First-principles data

DFT (PBEsol) predicts that polar orthorhombic (Pca21) HfO2 with Yb on 6.25% of the cation sites and compensating vacancies on 1.56% of the O sites (stress-free, one quasi-random Hf30Yb2O63 cell, single domain, axis 1 the long one and 3 along the polarization as counted from fluorite) (remark: not checked against measurements) has an elastic stiffness C44 of 85 GPa, an elastic stiffness C55 of 82 GPa and an elastic stiffness C66 of 119 GPa.
DFT (LDA) predicts that ZrO2 (polar orthorhombic, No. 29) doped with La and Ta on 6.25% and 6.25% of the cation sites respectively (film orientation (001), biaxial strain -2%, alloy model: one Zr28La2Ta2O64 SQS, domain state: single, tensor axes: 1 = long axis, 3 = P direction from the fluorite reference) (remark: not checked against measurements) has an elastic stiffness C44 of 81 GPa, an elastic stiffness C55 of 91 GPa and an elastic stiffness C66 of 136 GPa.
DFT (LDA) predicts that Pca21-phase ZrO2 with aluminum on 6.25% of its cation sites, 1.56% of its O sites vacant to compensate and a further 1.56% vacant without compensation (fully relaxed (zero stress), one Zr30Al2O62 SQS realization, single ferroelectric domain, Voigt axes 1 ∥ long lattice vector and 3 ∥ P counted from fluorite) (remark: not checked against measurements) has an elastic stiffness C44 of 73 GPa, an elastic stiffness C55 of 67 GPa and an elastic stiffness C66 of 110 GPa.
DFT (r2SCAN) gives HfO2 (polar orthorhombic, No. 29) doped with Al and Nb on 6.25% and 6.25% of the cation sites respectively (film orientation (001), biaxial strain 0%, alloy model: one Hf28Al2Nb2O64 SQS, domain state: single, tensor axes: 1 = long axis, 3 = P direction from the fluorite reference) (remark: not checked against measurements) an elastic stiffness C44 of 90 GPa, an elastic stiffness C55 of 72 GPa and an elastic stiffness C66 of 119 GPa.
DFT (r2SCAN) gives cation–anion codoped Pca2₁ ZrO2 (La on 12.5% of cation sites, F on 6.25% of anion sites) (fully relaxed (zero stress), one Zr28La4O60F4 SQS realization, single ferroelectric domain, Voigt axes 1 ∥ long lattice vector and 3 ∥ P counted from fluorite) (remark: not checked against measurements) an elastic stiffness C44 of 76 GPa, an elastic stiffness C55 of 67 GPa and an elastic stiffness C66 of 91 GPa.
DFT (LDA) predicts that polar o-phase (Pca21) Hf0.5Zr0.5O2 containing uncompensated O vacancies at a site concentration of 6.25% (fully relaxed (zero stress), one Hf16Zr16O60 SQS realization, single ferroelectric domain, Voigt axes 1 ∥ long lattice vector and 3 ∥ P counted from fluorite) (remark: not checked against measurements) has an elastic stiffness C44 of 90 GPa, an elastic stiffness C55 of 98 GPa and an elastic stiffness C66 of 137 GPa.
DFT (r2SCAN) predicts that polar orthorhombic (Pca2_1) HfO2, W on 12.5% of cation sites, compensating cation vacancies on 6.25% of cation sites (fully relaxed (zero stress), one Hf26W4O64 SQS realization, single ferroelectric domain, Voigt axes 1 ∥ long lattice vector and 3 ∥ P counted from fluorite) (remark: not checked against measurements) has an elastic stiffness C44 of 64 GPa, an elastic stiffness C55 of 36 GPa and an elastic stiffness C66 of 87 GPa.
r²SCAN+rVV10 gives polar Pca2₁ ZrO2 containing Zn on 3.12% of cation sites together with compensating O-site vacancies on 1.56% of O sites (fully relaxed (zero stress), one Zr31ZnO63 SQS realization, single ferroelectric domain, Voigt axes 1 ∥ long lattice vector and 3 ∥ P counted from fluorite) (remark: not checked against measurements) an elastic stiffness C44 of 80 GPa, an elastic stiffness C55 of 79 GPa and an elastic stiffness C66 of 114 GPa.
DFT (PBEsol) gives polar orthorhombic (Pca21) HfO2 with Lu on 6.25% of the cation sites and Nb on 6.25% of the cation sites (stress-free, one quasi-random Hf28Lu2Nb2O64 cell, single domain, axis 1 the long one and 3 along the polarization as counted from fluorite) (remark: not checked against measurements) an elastic stiffness C44 of 88 GPa, an elastic stiffness C55 of 89 GPa and an elastic stiffness C66 of 129 GPa.
r²SCAN+rVV10 gives polar orthorhombic (Pca21) Hf0.25Zr0.75O2 with uncompensated vacancies on 4.69% of the O sites (stress-free, one quasi-random Zr24Hf8O61 cell, single domain, axis 1 the long one and 3 along the polarization as counted from fluorite) (remark: not checked against measurements) an elastic stiffness C44 of 89 GPa, an elastic stiffness C55 of 92 GPa and an elastic stiffness C66 of 130 GPa.
DFT (LDA) gives Ce-substituted Pca2₁ ZrO2, 6.25% of cation sites (film orientation (111), biaxial strain -1%, alloy model: one Zr30Ce2O64 SQS, domain state: single, tensor axes: 1 = long axis, 3 = P direction from the fluorite reference) (remark: not checked against measurements) an elastic stiffness C44 of 85 GPa, an elastic stiffness C55 of 91 GPa and an elastic stiffness C66 of 127 GPa.
DFT (r2SCAN) predicts that Pca21-phase Hf0.5Zr0.5O2 doped with 12.5% Al and 6.25% Ce (cation-site basis) and containing 3.12% compensating O vacancies (O-site basis) (fully relaxed (zero stress), one Hf13Zr13Al4Ce2O62 SQS realization, single ferroelectric domain, Voigt axes 1 ∥ long lattice vector and 3 ∥ P counted from fluorite) (remark: not checked against measurements; the polar phase is strongly distorted) has an elastic stiffness C44 of 59 GPa, an elastic stiffness C55 of 46 GPa and an elastic stiffness C66 of 80 GPa.
DFT (r2SCAN) predicts that polar orthorhombic (Pca21) Hf0.5Zr0.5O2 with Ti on 6.25% of the cation sites ((111) film at -2% biaxial strain, one quasi-random Hf15Zr15Ti2O64 cell, single domain, axis 1 the long one and 3 along the polarization as counted from fluorite) (remark: not checked against measurements) has an elastic stiffness C44 of 91 GPa, an elastic stiffness C55 of 94 GPa and an elastic stiffness C66 of 135 GPa.
r²SCAN+rVV10 predicts that Pca21-phase Hf0.5Zr0.5O2 doped with 12.5% Al and 6.25% Si (cation-site basis) and containing 3.12% compensating O vacancies (O-site basis) (fully relaxed (zero stress), one Hf13Zr13Al4Si2O62 SQS realization, single ferroelectric domain, Voigt axes 1 ∥ long lattice vector and 3 ∥ P counted from fluorite) (remark: not checked against measurements; the polar phase is strongly distorted) has an elastic stiffness C44 of 56 GPa, an elastic stiffness C55 of 21 GPa and an elastic stiffness C66 of 86 GPa.
DFT (LDA) gives polar Pca2₁ ZrO2 containing Sr on 3.12% of cation sites together with compensating O-site vacancies on 1.56% of O sites (film orientation (001), biaxial strain +3%, alloy model: one Zr31SrO63 SQS, domain state: single, tensor axes: 1 = long axis, 3 = P direction from the fluorite reference) (remark: not checked against measurements) an elastic stiffness C44 of 75 GPa, an elastic stiffness C55 of 59 GPa and an elastic stiffness C66 of 87 GPa.
DFT (PBEsol) gives polar orthorhombic (Pca21) Hf0.5Zr0.5O2 with Lu on 6.25% of the cation sites and compensating vacancies on 1.56% of the O sites ((001) film at 0% biaxial strain, one quasi-random Hf15Zr15Lu2O63 cell, single domain, axis 1 the long one and 3 along the polarization as counted from fluorite) (remark: not checked against measurements) an elastic stiffness C44 of 81 GPa, an elastic stiffness C55 of 79 GPa and an elastic stiffness C66 of 114 GPa.
DFT (r2SCAN) predicts that polar Pca2₁ ZrO2 containing Nd on 6.25% of cation sites together with compensating O-site vacancies on 1.56% of O sites (film orientation (111), biaxial strain 0%, alloy model: one Zr30Nd2O63 SQS, domain state: single, tensor axes: 1 = long axis, 3 = P direction from the fluorite reference) (remark: not checked against measurements) has an elastic stiffness C44 of 80 GPa, an elastic stiffness C55 of 70 GPa and an elastic stiffness C66 of 103 GPa.
hybrid DFT (HSE06) gives Pca21-phase ZrO2 doped with 6.25% Al and 6.25% Ga (cation-site basis) and containing 3.12% compensating O vacancies (O-site basis) (fully relaxed (zero stress), one Zr28Al2Ga2O62 SQS realization, single ferroelectric domain, Voigt axes 1 ∥ long lattice vector and 3 ∥ P counted from fluorite) (remark: not checked against measurements; the polar phase is strongly distorted) an elastic stiffness C44 of 66 GPa, an elastic stiffness C55 of 41 GPa and an elastic stiffness C66 of 64 GPa.
DFT (r2SCAN) predicts that polar Pca2₁ orthorhombic HfO2 (single-domain (001) epitaxial film at 0% in-plane biaxial strain, 1 ∥ long axis, 3 ∥ polarization defined relative to the fluorite phase) (remark: not checked against measurements) has an elastic stiffness C44 of 98 GPa, an elastic stiffness C55 of 94 GPa and an elastic stiffness C66 of 138 GPa.
DFT (r2SCAN) gives polar Pca2₁ ZrO2 containing La on 6.25% of cation sites together with compensating O-site vacancies on 1.56% of O sites (film orientation (111), biaxial strain -2%, alloy model: one Zr30La2O63 SQS, domain state: single, tensor axes: 1 = long axis, 3 = P direction from the fluorite reference) (remark: not checked against measurements) an elastic stiffness C44 of 78 GPa, an elastic stiffness C55 of 71 GPa and an elastic stiffness C66 of 103 GPa.
DFT (r2SCAN) gives polar orthorhombic (Pca21) HfO2 with Ga on 18.8% of the cation sites and compensating vacancies on 4.69% of the O sites (stress-free, one quasi-random Hf26Ga6O61 cell, single domain, axis 1 the long one and 3 along the polarization as counted from fluorite) (remark: not checked against measurements) an elastic stiffness C44 of 78 GPa, an elastic stiffness C55 of 53 GPa and an elastic stiffness C66 of 94 GPa.
DFT (PBEsol) predicts that the polar o-phase of HfO2 (Pca2_1) with Sn substituting 6.25% of the cations and 3.12% of the O sites left vacant without charge compensation (fully relaxed (zero stress), one Hf30Sn2O62 SQS realization, single ferroelectric domain, Voigt axes 1 ∥ long lattice vector and 3 ∥ P counted from fluorite) (remark: not checked against measurements) has an elastic stiffness C44 of 83 GPa, an elastic stiffness C55 of 83 GPa and an elastic stiffness C66 of 109 GPa.
DFT (LDA) predicts that polar orthorhombic (Pca2_1) HfO2, W on 6.25% of cation sites, compensating cation vacancies on 3.12% of cation sites (fully relaxed (zero stress), one Hf29W2O64 SQS realization, single ferroelectric domain, Voigt axes 1 ∥ long lattice vector and 3 ∥ P counted from fluorite) (remark: not checked against measurements) has an elastic stiffness C44 of 90 GPa, an elastic stiffness C55 of 96 GPa and an elastic stiffness C66 of 134 GPa.
DFT (PBEsol) predicts that polar o-phase (Pca21) Hf0.25Zr0.75O2 containing uncompensated O vacancies at a site concentration of 1.56% (fully relaxed (zero stress), one Zr24Hf8O63 SQS realization, single ferroelectric domain, Voigt axes 1 ∥ long lattice vector and 3 ∥ P counted from fluorite) (remark: not checked against measurements) has an elastic stiffness C44 of 84 GPa, an elastic stiffness C55 of 87 GPa and an elastic stiffness C66 of 124 GPa.
r²SCAN+rVV10 predicts that polar Pca2₁ Hf0.5Zr0.5O2 containing Sr on 3.12% of cation sites together with compensating O-site vacancies on 1.56% of O sites (fully relaxed (zero stress), one Zr16Hf15SrO63 SQS realization, single ferroelectric domain, Voigt axes 1 ∥ long lattice vector and 3 ∥ P counted from fluorite) (remark: not checked against measurements) has an elastic stiffness C44 of 89 GPa, an elastic stiffness C55 of 86 GPa and an elastic stiffness C66 of 120 GPa.
DFT (r2SCAN) gives polar Pca2₁ ZrO2 containing Er on 18.8% of cation sites together with compensating O-site vacancies on 4.69% of O sites (fully relaxed (zero stress), one Zr26Er6O61 SQS realization, single ferroelectric domain, Voigt axes 1 ∥ long lattice vector and 3 ∥ P counted from fluorite) (remark: not checked against measurements; the polar phase is strongly distorted; a more distorted form of the stress-free polar phase is lower) an elastic stiffness C44 of 63 GPa, an elastic stiffness C55 of 52 GPa and an elastic stiffness C66 of 73 GPa.
DFT (PBEsol) predicts that Te-substituted Pca2₁ HfO2, 12.5% of cation sites (fully relaxed (zero stress), one Hf28Te4O64 SQS realization, single ferroelectric domain, Voigt axes 1 ∥ long lattice vector and 3 ∥ P counted from fluorite) (remark: not checked against measurements) has an elastic stiffness C44 of 90 GPa, an elastic stiffness C55 of 91 GPa and an elastic stiffness C66 of 115 GPa.
r²SCAN+rVV10 gives polar Pca2₁ Hf0.5Zr0.5O2 containing Y on 6.25% of cation sites together with compensating O-site vacancies on 1.56% of O sites (film orientation (001), biaxial strain -1%, alloy model: one Hf15Zr15Y2O63 SQS, domain state: single, tensor axes: 1 = long axis, 3 = P direction from the fluorite reference) (remark: not checked against measurements) an elastic stiffness C44 of 89 GPa, an elastic stiffness C55 of 88 GPa and an elastic stiffness C66 of 127 GPa.
DFT (LDA) gives polar Pca2₁ HfO2 containing Ba on 6.25% of cation sites together with compensating O-site vacancies on 3.12% of O sites (film orientation (001), biaxial strain 0%, alloy model: one Hf30Ba2O62 SQS, domain state: single, tensor axes: 1 = long axis, 3 = P direction from the fluorite reference) (remark: not checked against measurements) an elastic stiffness C44 of 91 GPa, an elastic stiffness C55 of 87 GPa and an elastic stiffness C66 of 114 GPa.
DFT (r2SCAN) predicts that polar o-phase (Pca21) Hf0.75Zr0.25O2 containing uncompensated O vacancies at a site concentration of 6.25% (fully relaxed (zero stress), one Hf24Zr8O60 SQS realization, single ferroelectric domain, Voigt axes 1 ∥ long lattice vector and 3 ∥ P counted from fluorite) (remark: not checked against measurements) has an elastic stiffness C44 of 90 GPa, an elastic stiffness C55 of 87 GPa and an elastic stiffness C66 of 127 GPa.
DFT (r2SCAN) gives polar Pca2₁ Hf0.5Zr0.5O2 containing Sc on 6.25% of cation sites together with compensating O-site vacancies on 1.56% of O sites (fully relaxed (zero stress), one Hf15Zr15Sc2O63 SQS realization, single ferroelectric domain, Voigt axes 1 ∥ long lattice vector and 3 ∥ P counted from fluorite) (remark: not checked against measurements) an elastic stiffness C44 of 84 GPa, an elastic stiffness C55 of 81 GPa and an elastic stiffness C66 of 117 GPa.
DFT (PBEsol) predicts that polar Pca2₁ Hf0.5Zr0.5O2 containing Mg on 6.25% of cation sites together with compensating O-site vacancies on 3.12% of O sites (fully relaxed (zero stress), one Hf15Zr15Mg2O62 SQS realization, single ferroelectric domain, Voigt axes 1 ∥ long lattice vector and 3 ∥ P counted from fluorite) (remark: not checked against measurements) has an elastic stiffness C44 of 71 GPa, an elastic stiffness C55 of 74 GPa and an elastic stiffness C66 of 99 GPa.